Calculated properties

r2SCAN+D3(BJ) gives IrTeF (P3m1, #156) a reciprocal of the direction-averaged inverse hole effective mass of 0.391 m_0, a polycrystalline shear modulus in the Voigt-Reuss-Hill approximation of 30.31 GPa, a Young's modulus (Voigt–Reuss–Hill average) of 78.17 GPa, a C11 of 169.5 GPa and a C12 of 64.22 GPa.
r2SCAN+SOC gives CaIrGeSn (Cmc2_1, #36) (external pressure of 2 GPa) a DOS within ~0.2 eV of E_F of 0.346 states/eV per atom.